Calculated properties

Mg3ZnO4 (space group R-3m), neutral magnesium monovacancy (V_Mg) (site 2 of 2), 32-atom cell by WC (remark: doubtful) → total magnetic moment per cell 1.925 μ_B
Na2PtH6 (space group Fm-3m) by TPSS (remark: doubtful: it includes the strain energy of another functional's geometry) → enthalpy of formation -0.3 eV/atom
MgPt2Al (space group P2_1), (0 0 1) surface plane, 5.0 Å film by DFT (r2SCAN) → E_surf 1.3 J/m²
clausthalite (lead monoselenide), (0 0 1) surface plane, 9.3 Å film by DFT-PBEsol → ionization potential (IP) 4.5 eV
GeSn7 (space group P-43m), neutral interstitial germanium (Ge_i), 32-atom cell, Sn-rich by DFT-PBE (remark: doubtful) → formation energy 1.6 eV
cubic zirconium(III) nitride, (1 1 0) surface plane, 9.7 Å film by rev-vdW-DF2 → D(E) averaged from about 0.2 eV below to about 0.2 eV above E_F 0.381 states/eV per atom
face-centered cubic copper, (1 1 1) surface plane, 12.6 Å film by DFT-PBEsol → D(E) averaged from about 0.2 eV below to about 0.2 eV above E_F 0.303 states/eV per atom
TaNb2N3 (space group R32), (10-10) surface, 4.4 Å film by DFT (r2SCAN) → E_surf 3.3 J/m²